{"compound": "surface with H–Si(NH)–S–Si–Cl dimers subjected to +0.5% strain", "method": "DFT-PBE", "sum of the strain and steric energies [eV per dimer]": 1.50}
{"compound": "F-Si-O-Si(CH2)(O)-NH2 dimer structure at an applied strain of −1%", "method": "DFT-PBE", "sum of the strain and steric energies [eV per dimer]": 1.30, "ionization potential [eV]": 4.18}
{"compound": "+0.5% strained H-Si(O)-Si-F surface dimer", "method": "DFT-PBE", "sum of the strain and steric energies [eV per dimer]": 1.19, "ionization potential [eV]": 5.63}